| crystal | system | theory | lowest optical phonon at the zone centre (negative if imaginary) [cm⁻¹] |
|---|---|---|---|
| BiSSbTe2 | ultrathin sheet, under an in-plane biaxial strain of +3% | PBEsol | 39.63 |